DFT results

compound, space group, system, method, remark, result
SnBeAg2Se4, No. 82, -, r²SCAN+rVV10 and r²SCAN, -, "piezoelectric stress coefficient e33 maximized over crystal orientation 0.32 C/m2; magnitude of the hydrostatic piezoelectric strain constant 0.0 pC/N; maximum longitudinal piezoelectric voltage coefficient g33* 90.1 mV m/N; (k_t²)_max 1.1 %; maximum e31,f of a clamped film 0.43 C/m2"
quartz-type BAsO4, No. 152, -, DFT-r2SCAN, -, "highest electromechanical coupling k² in the thickness-shear mode 1.4 %; maximum e31,f of a clamped film 0.29 C/m2; highest piezoelectric harvester figure of merit 1.5 GPa"
CuGeAsS, R3m, electrons, HSE06 with spin–orbit coupling, -, thermoelectric power at 600 K and a carrier density of 1e+18 cm⁻³ -356 μV K⁻¹; thermoelectric power at 600 K and a carrier density of 1e+19 cm⁻³ -249 μV K⁻¹; thermoelectric power at 600 K and a carrier density of 1e+20 cm⁻³ -147 μV K⁻¹
AlF3, Im-3, -, DFT-r2SCAN, -, maximum polar-mode LO frequency ωLO 807 1/cm
AgY3GeS7, No. 173, -, DFT-r2SCAN, -, mean Ag on-site force constant 107 N/m; mean Y on-site force constant 101 N/m; mean Ge on-site force constant 268 N/m; mean S on-site force constant 126 N/m
Zr2TiPd4Sb4, I-42m, holes, r²SCAN with spin–orbit coupling, "The undoped crystal's own electrons and holes change the coefficient by 10 μV/K or more up to 10¹⁸ per cm³ at 600 K and up to 10¹⁹ at 900 K, and the second set's often at heavier doping and lower temperature too. Those values hang on the gap, and on giving electrons and holes the same relaxation time. HSE06 gives these bands a gap of 0.79 eV", thermoelectric power at 300 K and a carrier density of 1e+18 cm⁻³ 539 μV K⁻¹; thermoelectric power at 300 K and a carrier density of 1e+19 cm⁻³ 341 μV K⁻¹; thermoelectric power at 300 K and a carrier density of 1e+20 cm⁻³ 149 μV K⁻¹; thermoelectric power at 300 K and a carrier density of 1e+21 cm⁻³ 59 μV K⁻¹
sanbornite (BaSi2O5), -, holes, HSE06 with spin–orbit coupling, -, thermoelectric power at 600 K and a carrier density of 1e+18 cm⁻³ 818 μV K⁻¹; thermoelectric power at 600 K and a carrier density of 1e+19 cm⁻³ 620 μV K⁻¹; thermoelectric power at 600 K and a carrier density of 1e+20 cm⁻³ 422 μV K⁻¹; thermoelectric power at 600 K and a carrier density of 1e+21 cm⁻³ 224 μV K⁻¹
Ba7InB6O18, No. 148, -, DFT-r2SCAN, -, mean Ba on-site force constant 84 N/m; mean In on-site force constant 225 N/m; mean B on-site force constant 560 N/m; mean O on-site force constant 262 N/m
InP4N7, No. 31, 300 K, DFT-r2SCAN, -, phonon frequency below which 50% of the heat is carried for a grain size of 100 nm 247 1/cm; phonon frequency below which 90% of the heat is carried for a grain size of 100 nm 463 1/cm
TlLuC2O6, No. 15, -, DFT-r2SCAN, -, specific heat capacity at constant volume cV (T = 298 K) 0.327 J/g·K
Cu2GeO3, No. 9, -, r²SCAN with spin–orbit coupling, "The undoped crystal's own electrons and holes change the coefficient by 10 μV/K or more up to 10¹⁸ per cm³ at 300 K, up to 10²⁰ at 600 K and up to 10²¹ at 900 K, and the second set's often at heavier doping and lower temperature too. Those values, of which some even have their sign reversed, hang on the gap, and on giving electrons and holes the same relaxation time. r2SCAN usually makes a gap too narrow. HSE06 gives these bands a gap of 1.53 eV", "S (undoped, third-best conducting axis, 300 K) -253 μV K⁻¹; S (undoped, third-best conducting axis, 600 K) -179 μV K⁻¹; S (undoped, third-best conducting axis, 900 K) -165 μV K⁻¹"
Y2NiB4O10, P21/c, at 300 K, r²SCAN+U, -, phonon frequency below which 50% of the heat is carried 82 1/cm; phonon frequency below which 90% of the heat is carried 221 1/cm
Mg4Te3Se, No. 115, -, r²SCAN+rVV10, -, ΔE_hull 19 meV atom⁻¹; cohesive energy of the solid 3.31 eV per atom; density ρ 3.70 g/cc; ΔHf (incl. SOC) -1.114 eV per atom
WTeSe, No. 12, 300 K, r²SCAN+rVV10, -, "median vg (heat carriers, lowest-κ direction) 1.0 km s⁻¹; median τ of heat-carrying phonons along the direction of lowest κ 130 ps"
2H-MoSeS, -, -, r²SCAN and r²SCAN+rVV10, -, ordinary refractive index 3.930; index of refraction for c-polarized light 2.522
Ga2Pd2La, No. 129, -, DFT-r2SCAN, -, La-projected ⟨ωph⟩ 85 1/cm; Pd-projected ⟨ωph⟩ 112 1/cm; Ga-projected ⟨ωph⟩ 150 1/cm
Al4CdAs4S, No. 160, conduction electrons, HSE06 with spin–orbit coupling, -, thermoelectric power at 900 K and a carrier density of 1e+18 cm⁻³ -620 μV K⁻¹; thermoelectric power at 900 K and a carrier density of 1e+19 cm⁻³ -422 μV K⁻¹; thermoelectric power at 900 K and a carrier density of 1e+20 cm⁻³ -230 μV K⁻¹; thermoelectric power at 900 K and a carrier density of 1e+21 cm⁻³ -79 μV K⁻¹
TiAl3-type Ga3Hf, -, -, PBEsol with spin–orbit coupling, -, resistivity at 300 K with current parallel to a 11 uOhm cm; resistivity ρc at T = 300 K 12 uOhm cm
HP-KB3O5, -, 600 K, DFT-r2SCAN, -, cubic anharmonic force as a percentage of the harmonic force at classical thermal displacements 16; percentage contribution of four-phonon processes to the scattering of heat-carrying phonons 18; 100 × κC/(κP + κC) 45
AsOF, No. 9, -, r²SCAN+rVV10, -, nearest-neighbour bond length d(As–O) 1.77 Å; nearest-neighbour bond length d(As–F) 1.78 Å
AuBaF6, No. 2, -, DFT-HSE06, -, electronic part of the relative permittivity (εel) 3.02; refraction index 1.74; birefringence magnitude 0.284; sub-gap reflectivity R 0.073; optical polarizability 11.3 Å³ per formula unit
YNiO3, Pnma, -, r²SCAN+U, -, volume 11 A^3/atom
D023 Al3Hf, -, -, r²SCAN with spin–orbit coupling, "The undoped crystal's own electrons and holes change the coefficient by 10 μV/K or more up to 10²¹ per cm³ at 300 K, up to 10²¹ at 600 K and up to 10²¹ at 900 K, and the second set's often at heavier doping and lower temperature too. Those values, of which some even have their sign reversed, hang on the overlap, and on giving electrons and holes the same relaxation time", undoped electrical conductivity over relaxation time at 300 K 430 ×10¹⁸ per Ω m s; undoped electrical conductivity over relaxation time at 600 K 430 ×10¹⁸ per Ω m s; undoped electrical conductivity over relaxation time at 900 K 430 ×10¹⁸ per Ω m s
Bi2Ni4Zr2HfSb2, No. 121, -, DFT-r2SCAN, -, "u_rms,∥c(Bi, 298 K) 0.080 Å; root-mean-square displacement of bismuth perpendicular to the c axis at 298 K 0.064 Å; u_rms,∥c(Sb, 298 K) 0.063 Å; root-mean-square displacement of antimony perpendicular to the c axis at 298 K 0.077 Å"
TaMgLaCaO6, No. 7, -, DFT-r2SCAN, without LO-TO splitting, highest-frequency Γ mode without LO–TO splitting 777 1/cm
U3MnRb2O11, No. 167, 600 K, r²SCAN+U, -, cubic anharmonic force as a percentage of the harmonic force at classical thermal displacements 20; percentage contribution of four-phonon processes to the scattering of heat-carrying phonons 15; 100 × κC/(κP + κC) 36
CuAgY2O4, No. 187, -, DFT-r2SCAN, -, Fröhlich coupling constant α for electrons 1.79; electron polaron binding energy 105 meV; electron-polaron mass m_pol 1.3 m_e; hole Fröhlich coupling constant 4.04; hole polaron binding energy 251 meV; mean energy of the longitudinal polar phonons 57 meV
Sr3TeO6, No. 14, -, DFT-r2SCAN, -, Sr-projected ⟨ωph⟩ 142 1/cm; Te-projected ⟨ωph⟩ 260 1/cm; O-projected ⟨ωph⟩ 407 1/cm
IrNiSbO6, No. 102, -, r²SCAN+U, -, mean Ni on-site force constant 233 N/m; mean Ir on-site force constant 715 N/m; mean Sb on-site force constant 477 N/m; mean O on-site force constant 257 N/m
SnLaCsI6, No. 149, -, r²SCAN+rVV10, has imaginary modes; without LO-TO splitting, highest-frequency Γ mode without LO–TO splitting 145 1/cm
NbNaKOF5, No. 33, -, DFT-r2SCAN, -, root-mean-square displacement of K along one axis at 298 K 0.142 Å; root-mean-square displacement of Na along one axis at 298 K 0.127 Å; root-mean-square displacement of Nb along one axis at 298 K 0.108 Å; root-mean-square displacement of O along one axis at 298 K 0.150 Å; root-mean-square displacement of F along one axis at 298 K 0.148 Å
In2SiF6, Fmmm, holes, r²SCAN with spin–orbit coupling, -, (PF/τ)_max (300 K) 7.1 ×10¹⁰ W/(m K² s); (PF/τ)_max (600 K) 17 ×10¹⁰ W/(m K² s); (PF/τ)_max (900 K) 28 ×10¹⁰ W/(m K² s)